WCa$_2$K$_3$O$_6$ [C2/m, monoclinic] | r2SCAN+U | occupation n_3p per K atom: 5.9 | mean energy of the filled potassium 3p states measured from the valence band edge: -14.59 eV | occupation n_5d per W atom: 3.3 | mean energy of the filled tungsten 5d states measured from the valence band edge: -4.92 eV | occupation n_2p per O atom: 5.2 | mean energy of the filled oxygen 2p states measured from the valence band edge: -3.68 eV
SnNiZr$_{10}$Sb$_4$ [I422, tetragonal] | r2SCAN meta-GGA | occupation n_5p per Sn atom: 3.0 | occupied Sn 5p band centre relative to E$_F$: -3.01 eV | occupation n_5s per Sb atom: 1.5 | occupied Sb 5s band centre relative to E$_F$: -10.22 eV | occupation n_5p per Sb atom: 3.6 | occupied Sb 5p band centre relative to E$_F$: -3.63 eV
Mn$_2$Cr$_6$V [C2/m, monoclinic] | r2SCAN meta-GGA | occupation n_3d per V atom: 4.0 | occupied V 3d band centre relative to E$_F$: -1.74 eV | occupation n_3d per Cr atom: 5.1 | occupied Cr 3d band centre relative to E$_F$: -2.28 eV | occupation n_3d per Mn atom: 5.7 | occupied Mn 3d band centre relative to E$_F$: -2.68 eV
Ga$_6$Ni$_6$Zr [Immm, orthorhombic] | r2SCAN meta-GGA | occupation n_4d per Zr atom: 3.2 | occupied Zr 4d band centre relative to E$_F$: -2.64 eV | occupation n_3d per Ni atom: 8.8 | occupied Ni 3d band centre relative to E$_F$: -2.16 eV | occupation n_4s per Ga atom: 1.1 | occupied Ga 4s band centre relative to E$_F$: -6.96 eV
Bi$_4$TiZr [I422, tetragonal] | r2SCAN+rVV10 | occupation n_6p per Bi atom: 3.3 | occupied Bi 6p band centre relative to E$_F$: -3.02 eV
Al$_2$Sc$_3$Ge$_4$ [C2/m, monoclinic] | r2SCAN meta-GGA | occupation n_4p per Ge atom: 3.1 | occupied Ge 4p band centre relative to E$_F$: -3.12 eV
Bi$_5$AgS$_8$ [F$\bar{4}$3m, cubic] | r2SCAN+rVV10 | occupation n_4d per Ag atom: 9.8 | mean energy of the filled silver 4d states measured from the valence band edge: -2.73 eV | occupation n_6s per Bi atom: 2.0 | mean energy of the filled bismuth 6s states measured from the valence band edge: -9.90 eV | occupation n_6p per Bi atom: 2.1 | occupation n_3p per S atom: 4.7
PbAs$_2$I$_8$ [P$\bar{1}$, triclinic] | r2SCAN+rVV10 | occupation n_6s per Pb atom: 2.0 | mean energy of the filled lead 6s states measured from the valence band edge: -6.86 eV | occupation n_6p per Pb atom: 1.6 | occupation n_4s per As atom: 1.9 | mean energy of the filled arsenic 4s states measured from the valence band edge: -10.51 eV | occupation n_4p per As atom: 2.8
SnZnCaBa [F$\bar{4}$3m, cubic] | r2SCAN meta-GGA | occupation n_5p per Sn atom: 4.2 | mean energy of the filled tin 5p states measured from the valence band edge: -1.30 eV
Ag$_3$P$_{11}$ [Cm, monoclinic] | r2SCAN meta-GGA | occupation n_4d per Ag atom: 9.8 | mean energy of the filled silver 4d states measured from the valence band edge: -4.59 eV | occupation n_3p per P atom: 3.5 | mean energy of the filled phosphorus 3p states measured from the valence band edge: -4.71 eV
RbPaB$_2$O$_6$ [C2/c, monoclinic] | r2SCAN meta-GGA | occupation n_2p per B atom: 1.0 | mean energy of the filled boron 2p states measured from the valence band edge: -3.89 eV | occupation n_2p per O atom: 4.8 | mean energy of the filled oxygen 2p states measured from the valence band edge: -2.31 eV
AlPdAu$_2$ [P4/mmm, tetragonal] | r2SCAN meta-GGA | occupation n_5d per Au atom: 9.7 | occupied Au 5d band centre relative to E$_F$: -5.25 eV | occupation n_4d per Pd atom: 9.4 | occupied Pd 4d band centre relative to E$_F$: -3.28 eV | occupation n_3p per Al atom: 2.2 | occupied Al 3p band centre relative to E$_F$: -4.71 eV
C$_{14}$H$_{15}$FO$_3$S [P$\bar{1}$, triclinic] | r2SCAN+rVV10 | occupation n_3p per S atom: 4.0 | mean energy of the filled sulfur 3p states measured from the valence band edge: -2.08 eV | occupation n_2p per F atom: 5.3 | mean energy of the filled fluorine 2p states measured from the valence band edge: -6.00 eV
In$_{11}$Pt$_6$La$_5$ [Cmmm, orthorhombic] | r2SCAN meta-GGA | occupation n_5d per La atom: 2.1 | occupied La 5d band centre relative to E$_F$: -2.77 eV | occupation n_4f per La atom: 0.2 | occupied La 4f band centre relative to E$_F$: -1.97 eV | occupation n_5d per Pt atom: 9.0 | occupied Pt 5d band centre relative to E$_F$: -3.56 eV
Au$_3$CuPd$_2$ [Cmmm, orthorhombic] | r2SCAN meta-GGA | occupation n_4d per Pd atom: 9.4 | occupied Pd 4d band centre relative to E$_F$: -2.19 eV | occupation n_3d per Cu atom: 9.8 | occupied Cu 3d band centre relative to E$_F$: -2.22 eV | occupation n_5d per Au atom: 9.7 | occupied Au 5d band centre relative to E$_F$: -4.28 eV
Ni$_2$VP$_3$ [Pmc2$_1$, orthorhombic] | r2SCAN meta-GGA | occupation n_3d per V atom: 4.1 | occupied V 3d band centre relative to E$_F$: -2.76 eV | occupation n_3d per Ni atom: 8.8 | occupied Ni 3d band centre relative to E$_F$: -3.15 eV | occupation n_3p per P atom: 3.6 | occupied P 3p band centre relative to E$_F$: -5.15 eV
GaZn$_2$La$_2$ [C2/m, monoclinic] | r2SCAN meta-GGA | occupation n_4s per Ga atom: 1.3 | occupied Ga 4s band centre relative to E$_F$: -6.21 eV | occupation n_4p per Ga atom: 2.7 | occupied Ga 4p band centre relative to E$_F$: -1.88 eV
SrLa3Cu4O10 [Pm] | r2SCAN meta-GGA | occupation n_5d per La atom: 1.2 | occupied La 5d band centre relative to E$_F$: -3.73 eV | occupation n_4f per La atom: 0.2 | occupied La 4f band centre relative to E$_F$: -2.69 eV | occupation n_3d per Cu atom: 9.2 | occupied Cu 3d band centre relative to E$_F$: -2.98 eV
MoTa$_2$Ti$_3$B$_4$ [Amm2, orthorhombic] | r2SCAN meta-GGA | occupation n_3d per Ti atom: 2.9 | occupied Ti 3d band centre relative to E$_F$: -1.61 eV | occupation n_5d per Ta atom: 4.0 | occupied Ta 5d band centre relative to E$_F$: -2.53 eV | occupation n_4d per Mo atom: 5.2 | occupied Mo 4d band centre relative to E$_F$: -2.61 eV
C10H10CdCl2N2 [P21/c] | r2SCAN+rVV10 | occupation n_2p per C atom: 2.9 | mean energy of the filled carbon 2p states measured from the valence band edge: -4.57 eV | occupation n_3p per Cl atom: 5.7 | mean energy of the filled chlorine 3p states measured from the valence band edge: -1.09 eV
CsRbZnSn [P21/m] | r2SCAN meta-GGA | occupation n_5p per Cs atom: 6.0 | mean energy of the filled cesium 5p states measured from the valence band edge: -10.27 eV | occupation n_4p per Rb atom: 6.0 | mean energy of the filled rubidium 4p states measured from the valence band edge: -12.63 eV | occupation n_3d per Zn atom: 10 | mean energy of the filled zinc 3d states measured from the valence band edge: -7.13 eV
TaLaON$_2$ [Fmmm, orthorhombic] | r2SCAN meta-GGA | occupation n_5d per La atom: 1.2 | mean energy of the filled lanthanum 5d states measured from the valence band edge: -3.29 eV | occupation n_4f per La atom: 0.2 | mean energy of the filled lanthanum 4f states measured from the valence band edge: -2.06 eV | occupation n_5d per Ta atom: 2.5 | mean energy of the filled tantalum 5d states measured from the valence band edge: -4.13 eV
NbP$_2$Se$_6$ [P1, triclinic] | r2SCAN+rVV10 | occupation n_4d per Nb atom: 3.9 | mean energy of the filled niobium 4d states measured from the valence band edge: -2.91 eV | occupation n_3p per P atom: 3.0 | occupation n_4p per Se atom: 4.3 | mean energy of the filled selenium 4p states measured from the valence band edge: -3.03 eV
Fe5Ni2Pt [I4/mmm] | r2SCAN meta-GGA | occupation n_3d per Fe atom: 6.7 | occupied Fe 3d band centre relative to E$_F$: -3.03 eV | occupation n_3d per Ni atom: 8.8 | occupied Ni 3d band centre relative to E$_F$: -2.44 eV | occupation n_5d per Pt atom: 9.0 | occupied Pt 5d band centre relative to E$_F$: -4.16 eV
Bi$_3$Pd$_4$Ba$_2$Li [P$\bar{4}$m2, tetragonal] | r2SCAN+rVV10 | occupation n_6p per Bi atom: 3.8 | occupied Bi 6p band centre relative to E$_F$: -2.79 eV
C$_{15}$H$_{17}$ClCuN$_2$O$_2$ [P$\bar{1}$, triclinic] | r2SCAN+rVV10 | occupation n_2p per N atom: 3.6 | mean energy of the filled nitrogen 2p states measured from the valence band edge: -5.36 eV | occupation n_1s per H atom: 0.6 | mean energy of the filled hydrogen 1s states measured from the valence band edge: -5.78 eV | occupation n_3d per Cu atom: 9.3 | mean energy of the filled copper 3d states measured from the valence band edge: -2.57 eV
orthorhombic LaScO3 [Pnma] | r2SCAN meta-GGA | occupation n_2p per O atom: 4.9 | mean energy of the filled oxygen 2p states measured from the valence band edge: -1.51 eV
EuTiSbO6 [P312] | r2SCAN meta-GGA | occupation n_5s per Sb atom: 0.7 | mean energy of the filled antimony 5s states measured from the valence band edge: -7.42 eV | occupation n_5p per Sb atom: 1.0 | mean energy of the filled antimony 5p states measured from the valence band edge: -4.42 eV | occupation n_2p per O atom: 4.9 | mean energy of the filled oxygen 2p states measured from the valence band edge: -2.12 eV
CoSbP [Pbca, orthorhombic] | r2SCAN meta-GGA | occupation n_3p per P atom: 3.5 | mean energy of the filled phosphorus 3p states measured from the valence band edge: -3.85 eV
Cs2AgSnBr5 [Cmc21] | r2SCAN+rVV10 | occupation n_5p per Sn atom: 1.5 | occupation n_4p per Br atom: 5.6 | mean energy of the filled bromine 4p states measured from the valence band edge: -1.95 eV
GaLa$_3$Si$_2$ [Pnma, orthorhombic] | r2SCAN meta-GGA | occupation n_5d per La atom: 2.2 | occupied La 5d band centre relative to E$_F$: -1.73 eV | occupation n_4f per La atom: 0.1 | occupied La 4f band centre relative to E$_F$: -1.41 eV | occupation n_4s per Ga atom: 1.0 | occupied Ga 4s band centre relative to E$_F$: -6.90 eV
ZnAuTa [P4/nmm, tetragonal] | r2SCAN meta-GGA | occupation n_5d per Ta atom: 4.0 | occupied Ta 5d band centre relative to E$_F$: -2.27 eV | occupation n_5d per Au atom: 9.6 | occupied Au 5d band centre relative to E$_F$: -5.46 eV | occupation n_3d per Zn atom: 10 | occupied Zn 3d band centre relative to E$_F$: -8.02 eV